First-principles data

formula & space group & system & functional & remark & ¹¹B isotropic HFCC [MHz] & A_dip(¹¹B) (A∥ = A_iso + 2A_dip) [MHz] \\
\hline
BN & F-43m & Cr on B's site, charge 0, spin 3/2, about C2v symmetry, nucleus: B with 4 N at 1.53 to 1.58 Å, 2.6 Å from the atom with the most spin, mean of 2 alike & r²SCAN on HSE06 geometries & in a test radical the isotropic part was over 25% off the all-electron value & 6.13 & 1.30 \\